According to ωB97M-V/SMD//B3LYP-D4, the second intermediate in the aqueous cleavage of the Zr-O bond of Zr(OH)3-OZr(OH)3 (a cluster model of ZrO2) by HF (1 further explicit water, etchant at 1 mol/L, a path on which the metal first binds the new group; at this point: with the bond whole and a new group other than water on the metal) has a Wiberg bond order between the central Zr and the leaving O of 0.43, a net atomic charge of the zirconium centre from intrinsic atomic orbitals of 1.84 e, an IAO partial charge of the leaving oxygen atom of -0.83 e and a Wiberg bond order of the new Zr–F bond of 0.66.

At the ωB97M-V/SMD//B3LYP-D4 level, the third intermediate in the aqueous cleavage of the Zr-O bond of Zr(OH)3-OZr(OH)3 (a cluster model of ZrO2) by HO2⁻ (keeping its O-O bond) (3 further explicit waters, etchant at 1 mol/L, a path on which the metal first binds the new group; at this point: with the bond whole and a new group other than water on the metal) shows a Wiberg bond order between the central Zr and the leaving O of 0.45.

According to ωB97M-V/SMD//B3LYP-D4, the first transition state in the aqueous cleavage of the Zr-O bond of ZrF3-OSi(OH)3 (a cluster model of a silicate of Zr) by F⁻ (3 further explicit waters, etchant at 1 mol/L, a path on which the metal first binds the new group; at this point: Zr-F forms) has a Wiberg bond order between the central Zr and the leaving O of 0.75, a net atomic charge of the zirconium centre from intrinsic atomic orbitals of 1.85 e, an IAO partial charge of the leaving oxygen atom of -0.97 e and a Wiberg index for the partially formed Zr-F bond of 0.09.

According to ωB97M-V/SMD//B3LYP-D4, the third transition state in the aqueous cleavage of the Zr-O bond of Zr(OH)2F-OZr(OH)3 (a cluster model of ZrO2) by H3PO4 (3 further explicit waters, etchant at 1 mol/L, a path on which the metal first binds the new group; at this point: Zr-O breaks) has a Wiberg bond order between the central Zr and the leaving O of 0.04, a net atomic charge of the zirconium centre from intrinsic atomic orbitals of 1.82 e and an IAO partial charge of the leaving oxygen atom of -0.79 e.

According to ωB97M-V/SMD//B3LYP-D4, Int2 (Zr(OH)₃-OZr(OH)₃ + H₃PO₄, Zr–O cleavage, ZrO₂ cluster model, aq.) (1 further explicit water, etchant at 1 mol/L, a path on which the metal first binds the new group; at this point: with the bond whole and a new group other than water on the metal) has a Wiberg bond order between the central Zr and the leaving O of 0.36, a net atomic charge of the zirconium centre from intrinsic atomic orbitals of 1.78 e and an IAO partial charge of the leaving oxygen atom of -0.81 e.

According to ωB97M-V/SMD//B3LYP-D4, the first transition state in the wet etching of ZrO₂ by F⁻(aq), modeled as Zr-O bond breaking in the Zr(OH)₃-OZr(OH)₃ cluster (6 further explicit waters, etchant at 1 mol/L, a path on which the metal first binds the new group; at this point: Zr-F forms) has a Wiberg bond order between the central Zr and the leaving O of 0.49, a net atomic charge of the zirconium centre from intrinsic atomic orbitals of 1.74 e, an IAO partial charge of the leaving oxygen atom of -0.84 e and a Wiberg index for the partially formed Zr-F bond of 0.12.

According to ωB97M-V/SMD//B3LYP-D4, the first intermediate in the cleavage of the Zr–O bond of the ZrO₂ cluster model Zr(OH)₃-OZr(OH)₃ by HF₂⁻ in water (no further explicit waters, etchant at 1 mol/L, a path on which the metal first binds the new group; at this point: with the bond whole and a new group other than water on the metal) has a Wiberg bond order between the central Zr and the leaving O of 0.88, a net atomic charge of the zirconium centre from intrinsic atomic orbitals of 1.80 e, an IAO partial charge of the leaving oxygen atom of -0.85 e and a Wiberg bond order of the new Zr–F bond of 0.67.

At the ωB97M-V/SMD//B3LYP-D4 level, the third transition state in the aqueous cleavage of the Zr-O bond of Zr(OH)3-OZr(OH)3 (a cluster model of ZrO2) by HF (2 further explicit waters, etchant at 1 mol/L, a path on which the metal first binds the new group; at this point: Zr-O breaks) shows a Wiberg bond order between the central Zr and the leaving O of 0.04, a net atomic charge of the zirconium centre from intrinsic atomic orbitals of 1.83 e and an IAO partial charge of the leaving oxygen atom of -0.86 e.